Within DFT-r2SCAN, W$_{7}$Ir (C2/m) is found to have a resistivity at 300 K of 30.9 μΩ cm. Ba$_{2}$SrMg (P4/mmm) was studied in DFT-r2SCAN, where its resistivity at 300 K equals 59.2 μΩ cm. Hf2CB (I41/amd) (on the lattice of Hf2CN) was studied in DFT-PBEsol, where its resistivity at 300 K equals 6.0 μΩ cm. HfNbC$_{2}$ (Pmmn) was studied in DFT-r2SCAN, where its resistivity at 300 K equals 31.2 μΩ cm. SrPdZn (P$\bar{6}$m2) was studied in DFT-PBEsol, where its resistivity at 300 K equals 10.3 μΩ cm. YNi$_{2}$B$_{2}$ (C2/c) was studied in DFT-PBEsol, where its resistivity at 300 K equals 42.6 μΩ cm. RuAl$_{7}$ (P$\bar{1}$) was studied in DFT-PBEsol, where its resistivity at 300 K equals 32.2 μΩ cm. Within DFT-PBEsol, ZrZn$_{3}$ (P6$_{3}$/mmc) is found to have a resistivity at 300 K of 32.7 μΩ cm. MgZnAl (Cmcm) was studied in DFT-r2SCAN, where its resistivity at 300 K equals 9.1 μΩ cm. Within DFT-r2SCAN, PtNi$_{2}$Si (I4/mcm) is found to have a resistivity at 300 K of 16.8 μΩ cm. Within DFT-PBEsol, LaHfRh2 (P4/mmm) is found to have a resistivity at 300 K of 57.3 μΩ cm. Within DFT-r2SCAN, NbRuRhCu (Pmmm) (on the lattice of NbRuNiCu) is found to have a resistivity at 300 K of 24.6 μΩ cm.